Calculated properties

1. Ti2RhPtCu2Al2 (P-4m2), Ga substituting for Pt, 1 in 4: DFT-r2SCAN lattice constant a 4.297 Å, lattice constant c 6.095 Å, mean distance from the doped site to its 8 nearest neighbours 2.676 Å, change in volume per atom 0.163 %
2. TlSe-type GaInTe₂, tin atom occupying an indium lattice site (Sn_In), 1 in 8: optPBE-vdW (remark: doubtful: it includes the strain energy of another functional's geometry) substitution energy 0.68 eV
3. CrB4 (Pnnm), (001) surface, 8.5 Å film: DFT (LDA) (remark: doubtful: it includes the strain energy of another functional's geometry) surface energy 3.60 J/m²
4. trigonal LuLiSTe (P3m1): DFT-PBEsol (remark: without LO-TO splitting) highest zone-center phonon frequency 386 cm⁻¹
5. orthorhombic BiCuCa(010) surface (Pnma), 9.2 Å film: DFT-PBEsol work function 3.48 eV
6. La3Si2N3O4 (I-4m2), neutral N vacancy (site 1 of 2), 48-atom cell, from the pure elements: DFT-HSE06 (remark: doubtful: it includes the strain energy of another functional's geometry) formation energy 3.25 eV
7. rhombohedral CuPd₃Se₆ (R3), iron atom occupying a palladium lattice site (Fe_Pd) (site 1 of 3), 1 in 12: DFT (LDA) density of states within about 0.4 eV of the Fermi level 0.505 states/eV per atom
8. tetragonal SnSi₃ (P4̄m2), arsenic atom occupying a tin lattice site (As_Sn) (site 2 of 2), 1 in 6: PET-OMat-S (machine-learned potential) substitution energy -0.02 eV
9. W2MoReS8 (Imm2), neutral Re-on-W antisite, 24-atom cell, from the pure elements: rev-vdW-DF2 (remark: doubtful: it includes the strain energy of another functional's geometry) formation energy 1.70 eV
10. monoclinic RhIr₂CoY₂ (C2/m): MACE-MPA-0 (machine-learned potential) transverse speed of sound in a polycrystal 2.223 km/s, elastic Debye temperature 285.8 K
11. trigonal MoNbSe₃Te (P3̄m1), sulfur atom occupying a selenium lattice site (S_Se) (site 3 of 3), 1 in 18: optB88-vdW density of states within about 0.4 eV of the Fermi level 0.455 states/eV per atom
12. Ag₂Ba₄N, (010)-oriented film, about 12 Å thick (on the ordered crystal's own axes), with Sr for the outermost Ba: GAM density of states within about 0.2 eV of the Fermi level 0.876 states/eV per atom
13. monoclinic CdMgSe₂(010) surface (Cm), 8.5 Å film: DFT-HSE06 electron affinity 3.68 eV
14. TiMoSi (Pnma): r2SCAN+D3(BJ)-ATM density of states within about 0.4 eV of the Fermi level 0.480 states/eV per atom
15. HgMgI₂, (112̄0)-oriented film, about 8 Å thick (on the ordered crystal's own axes): DFT (LDA) ionization potential 5.16 eV
16. triclinic Pd₂CoGe₈ (P1̄): PET-OMat-S (machine-learned potential) highest zone-centre vibration of the computed cell 293.3 cm⁻¹
17. Zr3TaS8 (R-3m), Nb substituting for Ta, 1 in 4: PET-MAD-S 1.6 (machine-learned potential) (remark: doubtful: it includes the strain energy of another functional's geometry) substitution energy 0.10 eV
18. monoclinic HCrO₂ (Cc), neutral missing chromium atom (v_Cr), 32-atom cell: DFT-r2SCAN (remark: doubtful: the moment doesn't fit the electron count, so bands are partly filled on this k-mesh) computed widest gap near the Fermi level 1.325 eV, computed gap between filled and empty levels 0.000 eV [experiment: HCrO2 (phase not stated): optical gap = 3.0 eV (n-type inner layer of passive film on Cr, pH 8.5 buffer, photocurrent spectroscopy)]
19. tetragonal BiYSe(100) surface (P4/nmm), 6.3 Å film: DFT-PBEsol (remark: doubtful) density of states within about 0.2 eV of the Fermi level 0.746 states/eV per atom
20. trigonal Zn₂Mg₂S₃Te (P3m1), neutral fluorine interstitial defect (Fᵢ), 32-atom cell: PBE0 computed gap between filled and empty levels 0.000 eV
21. AuPS2, neutral P vacancy in a sheet, 32-atom cell: N12-SX (remark: doubtful) ionization potential 5.83 eV
22. tetragonal Ni₂MnMgN (P4/mmm): DFT-PBEsol elastic constant C13 91.49 GPa, elastic constant C33 375.2 GPa, elastic constant C44 75.46 GPa, largest spin moment on one atom 1.833 μB, Poisson's ratio (Hill average) 0.281, longitudinal speed of sound in a polycrystal 6.686 km/s
23. monoclinic Zr₆N₅ (C2/m), oxygen atom occupying a nitrogen lattice site (O_N) (site 1 of 3), 1 in 15: DFT-PBEsol substitution energy -1.15 eV
24. Ta5Mo4Ni (P4/mmm), (110) surface, 9.0 Å film: vdW-DF2 computed band gap 0.00 eV